Simulation summary

A defect pair of a tin-on-gallium substitution and the gallium vacancy in monoclinic Ga2O3 was studied in hybrid DFT (HSE06) (remark: Sn_Ga–v_Ga(+2) can rearrange into a lower defect; the host may rearrange around Sn_Ga–v_Ga(+2); Sn_Ga–v_Ga can rearrange into a lower defect; v_Ga(+1) can rearrange into a lower defect; the host may rearrange around v_Ga(+1); v_Ga can rearrange into a lower defect), where its pair binding energy (energy released on pairing) for Sn_Ga⁺ + V_Ga⁺ → (Sn_Ga–V_Ga)²⁺ equals 0.33 eV.

Within hybrid DFT (HSE06), a defect pair of a hafnium-on-aluminum substitution and a hafnium-on-aluminum substitution in theta-Al2O3 is found to have an ε(+/2+) − E_v of 4.73 eV, an E_c − ε(+/2+) of 1.84 eV, an ε(0/+) − E_v of 5.22 eV and an E_c − ε(0/+) of 1.34 eV.

Interstitial aluminum (Al_i) diffusion in ZnTe (zinc-blende, q = +1) was studied in RPA+ on HSE06's orbitals (remark: this method missed its lab check), where its ΔE_m for three-dimensional migration equals 0.98 eV.

Within hybrid DFT (HSE06), the (1 0 1) surface plane of Ca2GeB2O7 (No. 113) (top layer O (out of BO3), then Ca, BO2 (out of BO3) and GeO, from the bulk band edges) is found to have an electron affinity (EA) of 1.15 eV.

The (1 0 0) surface plane of cation-ordered orthorhombic ZnTiN2 (top layer ZnTiN2, then ZnTiN2, from the bulk band edges) was studied in hybrid DFT (HSE06), where its electron affinity (EA) equals 1.71 eV.

Interstitial Tl in TlCd(NO2)3 (R3) was studied in r2SCAN with HSE06 band edges, where its ε(0/+) − E_v equals 2.51 eV and its E_c − ε(0/+) equals 1.35 eV.

Within r2SCAN+U, the (1 0 0) surface plane of rock-salt MnO (top layer MnO, then MnO) is found to have an out-of-plane displacement of outer oxygen atoms (positive away from the slab centre) of -0.02 angstrom and an out-of-plane displacement of outer manganese atoms (positive away from the slab centre) of -0.04 angstrom.

Within hybrid DFT (HSE06), a zinc-on-tin substitution in rutile SnO2 (remark: the host may rearrange around Zn_Sn(+2)) is found to have a total magnetic moment in charge state +2 of 4 μB.